Calculated properties

The (001) surface of WPd12 (space group Im-3) (11.0 Å film) was studied in HSE06 hybrid DFT, where its near-Fermi-level density of states (DOS, window half-width ≈ 0.2 eV) equals 0.466 states/eV per atom.